Simulation summary

* OH-terminated α-cristobalite SiO<sub>2</sub>(101) with 4.9 single Si-OH groups per nm², band of the Hf-O stretch of OH bonded to Hf (one mode per cell) at the reacting site after the step Hf-O-H* + ZnEt2 → Hf-O-ZnEt* + C2H6 (earlier: HfCl4 binds at O-H and loses Cl as HCl, then H2O replaces the grafted group's Cl with OH, releasing HCl (three times)), 1.6 nm² cell: GGA-PBEsol (remark: not checked against measurements; another conformer than in r2SCAN+rVV10; the product may have lower forms; less sure, as it couples to atoms that were held; rough, from few k-points) IR intensity per cell summed over both in-plane directions 100 km/mol
* Si(001)-2×1 with adsorbed H on all spectator sites, band of the Ge-C stretch of CH3 bonded to Ge (one mode per cell) at the reacting site after the step SiH3CH3(g) → SiH3* + CH3* (at the two atoms of one dimer (bare Ge and bare Ge)), 2.4 nm² cell: rev-vdW-DF2 (remark: not checked against measurements; the product may have lower forms) integrated IR absorption intensity per cell, polarised along the surface normal 2.1 km/mol
* amorphous InGaZnO4 with 6.9 OH per nm², band of the bend of OH bonded to Al and In (the higher in wavenumber of 2 such; one mode per cell) at the reacting site before the step O-H* + O-AlCl2* → (O)2AlCl* + HCl (earlier: AlCl3 monomer binds at O-H and loses Cl as HCl), 1.2 nm² cell: r2SCAN+rVV10 (remark: not checked against measurements; one small patch, and a learned potential made the glass; other bonds also changed, which the equation doesn't show) integrated IR absorption intensity per cell, polarised along the surface normal 6.7 km/mol
* β-Si<sub>3</sub>N<sub>4</sub>(10-10) surface terminated with 4.5 NH<sub>2</sub> and 4.5 NH per nm², band of the bend of NH bonded to two Si (mixed with the antisymmetric Si-N stretch of NH bonded to two Si; 5 modes per cell) at the reacting site after the step N-H* + HfCl4 → N-HfCl3* + HCl, 1.3 nm² cell: GGA-PBEsol (remark: not checked against measurements; the product may have lower forms; rough, from few k-points) IR intensity per cell summed over both in-plane directions 1300 km/mol
* bare Ru(0001), band of the symmetric Ru-O stretch of O bonded to three Ru (the lower in wavenumber of 2 such; one mode per cell) at the reacting site after the step RuO4 → RuO3* + O*, 1.0 nm² cell: rev-vdW-DF2 (remark: not checked against measurements; the product may have lower forms) integrated IR absorption intensity per cell, polarised along the surface normal 1.5 km/mol